Calculated properties

compound  symmetry  method  mean electron effective mass [electron masses]
SrNi2V2O8  R-3  r2SCAN+U  5.80
Cs2LiSbBr6  Fm-3m, no. 225  r2SCAN+rVV10  0.52
Na2CaMgBi2  Pmc2_1, no. 26  r2SCAN+rVV10  0.08
K4AuHCl2  P2/m, no. 10  r2SCAN+rVV10  0.57
CaPuO4  R-3m, no. 166  DFT-r2SCAN  7.80
BaCrCl4  C2/m, no. 12  r2SCAN+U+rVV10  4.00
CuInZrS3  P2_1/m, no. 11  DFT-r2SCAN  0.85
C4H6S4  P2_1/c, no. 14  r2SCAN+rVV10  2.70
C16H10HgN4O2  P-1, no. 2  r2SCAN+rVV10  1.10
Ba2PdH4  Pnma, no. 62  DFT-r2SCAN  0.95
Cs3CrH6  Fm-3m, no. 225  DFT-r2SCAN  0.62
LiHBrCl  Cm  r2SCAN+rVV10  0.45